Simulation summary

In2SnO5(001) surface (Cmcm), 10.5 Å thin film by HSE12 → theoretical lowest direct band-gap energy E_dir 3.538 eV
ZrPtSe2Te2 (Cm), nanosheet, 1-layer by HSEsol (remark: doubtful) → conduction band minimum below the vacuum level 4.6 eV
LiLaAg2P2, (10-10)-oriented film, thickness ≈ 15 Å, indices referred to the ordered cell by DFT-PBEsol → lattice parameter along the a axis 4.261 Å, lattice parameter b 6.917 Å, average nearest-neighbour interatomic distance 2.577 Å, thickness excluding van der Waals radii 13.37 Å
CsK2InCl6 (R3), Sr substituting for K (site 2 of 2), 1 in 6 by mTASK → total spin magnetic moment of the cell 1 μB, max. atomic spin moment m_s 0.450 μB
Nb3Ni2 (I4/mmm), neutral nickel on the niobium site (14-fold site), 25-atom supercell, Nb-rich conditions by DFT-HSE06 (remark: doubtful: it includes the strain energy of another functional's geometry) → E_form 0.7 eV
Rh4CoAl5(110) surface (P4/mmm), 8.3 Å thin film by DFT-r2SCAN → average nearest-neighbour interatomic distance 2.506 Å, film thickness (nucleus to nucleus) 6.406 Å, closest atom–atom distance 2.406 Å
Y4N2STe2 (C2/m) by DFT-PBEsol → theoretical largest spacing between adjacent energy levels near the Fermi level 0.624 eV, theoretical HOMO-LUMO energy gap ΔE_HL 0.624 eV
LaLuO3 (R-3), (10-11) surface, 9.6 Å film by DFT-PBEsol → surface energy 1.3 J/m²
Zr2TiC2 (C2/m), neutral C vacancy (next to 1 Ti and 5 Zr), 30-atom cell by DFT-HSE06 → DOS near E_F (about ±0.4 eV) 0.352 states/eV per atom
HfTa2Mn3(110) surface (P4/mmm), 8.6 Å thin film by DFT-PBEsol → degree of spin polarisation around E_F -33.78 %, max. atomic spin moment m_s 1.690 μB
Mg6CuGa2 (P-62m), neutral vacant gallium site, 27-site supercell by DFT-r2SCAN → DOS near E_F (about ±0.4 eV) 0.332 states/eV per atom
Cs7NaTe8 (Cm) by DFT-HSE06 → theoretical band-gap energy 1.8 eV
Ti2VC (P6_3/mmc) by DFT-PBEsol (remark: without LO-TO splitting) → highest phonon wavenumber at q = 0 (without LO–TO splitting) 643 cm-1
Mg2CuGaSe4 (I-42m), arsenic replacing selenium, 1 out of 20 by DD-r2SCANH → theoretical largest spacing between adjacent energy levels near the Fermi level 1.250 eV, theoretical HOMO-LUMO energy gap ΔE_HL 1.103 eV, total spin magnetic moment of the cell 1 μB, max. atomic spin moment m_s 0.284 μB
MgIr2In (Fm-3m), cadmium replacing magnesium, 1 out of 8 by optB86b-vdW → DOS near E_F (about ±0.4 eV) 0.364 states/eV per atom
HfZr3S8 (P2/m), nanosheet, 2-layer stack by r2SCAN+D3(BJ) → harmonic mean of the directional hole effective masses 0.284 m0
NiAl3 (nickel trialuminide) (Pnma), arsenic replacing aluminum (3-fold site), 1 out of 24 by DFT-r2SCAN → lattice parameter along the a axis 6.553 Å, lattice parameter b 7.359 Å, c-axis lattice parameter 4.768 Å, average bond length at the dopant site (3 nearest neighbors) 2.429 Å, volume change per atom 0.359 %
Ge2Sn3SiC6 (P1) by DFT-r2SCAN → mass density 5.978 g cm⁻³, average nearest-neighbour interatomic distance 1.839 Å, lattice parameter along the a axis 5.760 Å, lattice parameter b 5.845 Å, c-axis lattice parameter 6.034 Å, average distance from Si to its 2 nearest neighbors 1.943 Å
V6Fe7(10-11) surface (R-3m), 3.9 Å thin film by DFT-PBEsol (remark: doubtful) → total magnetic moment per atom 0.6 μB/atom
Ta5Si3 (Fmmm), In substituting for Ta (11-fold site), 1 in 20 by WC → DOS near E_F (about ±0.4 eV) 0.362 states/eV per atom
cubic strontium ferrate(IV), sodium replacing strontium, 1 out of 7 by DFT-HSE06 → total spin magnetic moment of the cell 27 μB, max. atomic spin moment m_s 3.525 μB
SrCaGe(110) surface (F-43m), 13.0 Å thin film by DFT-HSE06 → conduction band minimum below the vacuum level 2.8 eV
Na2US3(010) surface (C2/m), 17.8 Å thin film by DFT-PBEsol → work function φ 3.5 eV
RuIr5(100) surface (Cmmm), 7.6 Å thin film by DFT-PBEsol → surface energy 3.4 J/m²
ScInN2 (P4mm), neutral vacant indium site (site 2 of 3), 48-site supercell, all Δμ = 0 relative to the elemental phases by vdW-DF2 (remark: doubtful: it includes the strain energy of another functional's geometry) → E_form 2.5 eV
KO3I (P21/m) by SCAN → theoretical band-gap energy 3.3 eV; vs expt.: KO3I (P1): optical gap 4.02 eV (single crystal, 298 K, optical absorption edge)
Ga5Al2P3Sb4 (Cm) by HISS+SOC → theoretical largest spacing between adjacent energy levels near the Fermi level 0.240 eV, theoretical HOMO-LUMO energy gap ΔE_HL 0.240 eV
Co4NiAl5(110) surface (P4/mmm), 6.0 Å thin film by DFT (LDA) → DOS near E_F (about ±0.2 eV) 0.727 states/eV per atom
InSbTe3 (Pnma), nanosheet, 2-layer stack by r2SCAN+D3(BJ) → theoretical lowest direct band-gap energy E_dir 1.065 eV
AgBO2 (silver metaborate) (C2/m), neutral interstitial silver, 32-site supercell by DFT-r2SCAN → theoretical largest spacing between adjacent energy levels near the Fermi level 1.286 eV, theoretical HOMO-LUMO energy gap ΔE_HL 0.000 eV
TiTaW2 (Imm2), (010) surface, 4.5 Å film by vdW-DF2 → work function φ 4.7 eV
TiCu2Al (P4mm), neutral Ti vacancy (site 1 of 3), 48-atom cell, from the pure elements by DFT-r2SCAN → E_form 1.8 eV